DFT results

Crystal  Method  Remark  Nearest-neighbor Ta distance at the lowest-energy site [Å]  Adatom height at the lowest-energy site, relative to the outermost atom of the clean surface [Å]  Atoms-in-molecules (AIM) charge at the lowest-energy site [e]  Magnitude of the Hirshfeld atomic spin population N↑ − N↓ of the adatom at the minimum-energy site [μB]
single W adatom on the Ta(110) surface alloy with 25 at.% Pb in the outermost layer  r2SCAN+rVV10  the adatom is metastable, as it's lower once it enters or rearranges the surface; the added element's arrangement is assumed  2.51  1.13  -0.51  0.00